With PET-OMat-S+D3(BJ) (machine-learned potential), we obtain for Sc2O2S in P-3m1, no. 164 a lowest optical phonon at the zone centre (negative if imaginary) of 187.2 cm⁻¹, a mean lattice thermal conductivity at 300 K of 15.83 W/(m K), a lattice thermal conductivity across the c axis at 300 K of 17.79 W/(m K), a lattice thermal conductivity along the c axis at 300 K of 11.91 W/(m K) and a mean lattice thermal conductivity at 300 K with a single isotope of each element of 15.97 W/(m K). Calculations on W5Mo4 in C2/m, no. 12 with MACE-MPA-0 (machine-learned potential) yield a lowest optical phonon at the zone centre (negative if imaginary) of 91.49 cm⁻¹. With DFT (PBEsol), we obtain for HgTl2PbCl4 in C2/m a lowest optical phonon at the zone centre (negative if imaginary) of 15.97 cm⁻¹, a mean electronic relative permittivity of 5.474 and a long-wavelength refractive index (mean over directions) of 2.340. With r2SCAN meta-GGA, we obtain for HfAl5 in Cmmm, no. 65 (+1% [001] uniaxial strain) a lowest optical phonon at the zone centre (negative if imaginary) of 158.5 cm⁻¹.